NZP (sodium dizirconium tris(phosphate)), 300 K; r²SCAN; frequency ω at which the normalized cumulative κL reaches 50%: 63 cm⁻¹; frequency ω at which the normalized cumulative κL reaches 90%: 244 cm⁻¹
verbeekite (palladium diselenide), 600 K; r²SCAN; frequency ω at which the normalized cumulative κL reaches 50%: 52 cm⁻¹; frequency ω at which the normalized cumulative κL reaches 90%: 108 cm⁻¹
β-zirconium nitride iodide, 600 K; r2SCAN+rVV10; frequency ω at which the normalized cumulative κL reaches 50%: 59 cm⁻¹; frequency ω at which the normalized cumulative κL reaches 90%: 145 cm⁻¹
Mg3Nb2O8 in C2/m, 300 K; r²SCAN; frequency ω at which the normalized cumulative κL reaches 50%: 75 cm⁻¹; frequency ω at which the normalized cumulative κL reaches 90%: 228 cm⁻¹
Cu2Cr3HfS8 in Pmna, 600 K; r²SCAN; frequency ω at which the normalized cumulative κL reaches 50%: 37 cm⁻¹; frequency ω at which the normalized cumulative κL reaches 90%: 95 cm⁻¹
K2CdSn in Cmcm, 300 K; r²SCAN; frequency ω at which the normalized cumulative κL reaches 50%: 27 cm⁻¹; frequency ω at which the normalized cumulative κL reaches 90%: 86 cm⁻¹
CdC2O4 (cadmium(II) oxalate) in P21/c, 300 K; r²SCAN; frequency ω at which the normalized cumulative κL reaches 50%: 57 cm⁻¹; frequency ω at which the normalized cumulative κL reaches 90%: 129 cm⁻¹
Mg3WN4 in Pmn21, at 300 K; r²SCAN; frequency ω at which the normalized cumulative κL reaches 50%: 69 cm⁻¹; frequency ω at which the normalized cumulative κL reaches 90%: 197 cm⁻¹
SrAg2O4 in I41/a, at 600 K; r²SCAN; frequency ω at which the normalized cumulative κL reaches 50%: 61 cm⁻¹; frequency ω at which the normalized cumulative κL reaches 90%: 122 cm⁻¹
Sr3FeScO6 in R-3c, 600 K; r2SCAN+U; frequency ω at which the normalized cumulative κL reaches 50%: 83 cm⁻¹; frequency ω at which the normalized cumulative κL reaches 90%: 333 cm⁻¹
MgNi2TeO6 in P21/c, 300 K; r2SCAN+U; frequency ω at which the normalized cumulative κL reaches 50%: 63 cm⁻¹; frequency ω at which the normalized cumulative κL reaches 90%: 276 cm⁻¹
KCrS2 in R-3m, at 600 K; r²SCAN; frequency ω at which the normalized cumulative κL reaches 50%: 95 cm⁻¹; frequency ω at which the normalized cumulative κL reaches 90%: 215 cm⁻¹
RbCoCl3 (rubidium cobalt trichloride) in P63/mmc, 300 K; r2SCAN+U+rVV10; frequency ω at which the normalized cumulative κL reaches 50%: 57 cm⁻¹; frequency ω at which the normalized cumulative κL reaches 90%: 194 cm⁻¹
Ni2CoTeO6 in R3, 600 K; r2SCAN+U; frequency ω at which the normalized cumulative κL reaches 50%: 71 cm⁻¹; frequency ω at which the normalized cumulative κL reaches 90%: 152 cm⁻¹
half-Heusler ZrCoSb in F-43m, at 600 K; r²SCAN; frequency ω at which the normalized cumulative κL reaches 50%: 115 cm⁻¹; frequency ω at which the normalized cumulative κL reaches 90%: 188 cm⁻¹
Ca2MnGeO6 in P21/c, at 600 K; r2SCAN+U; frequency ω at which the normalized cumulative κL reaches 50%: 91 cm⁻¹; frequency ω at which the normalized cumulative κL reaches 90%: 281 cm⁻¹